DFT results

Si-I, rhodium interstitial defect, charge 0, spin 1/2, about C2v symmetry, nucleus: Si with 4 Si at 2.35 to 2.36 Å, 4.53 Å from the atom with the most spin, mean of 4 alike; DFT-HSE06 (remark: sensitive to the k-mesh); net spin within the atom's Voronoi cell: 0.016 electrons; l = 0 projected spin population in the atom's PAW sphere: 0.002 electrons; PAW-sphere p spin population of the atom: 0.006 electrons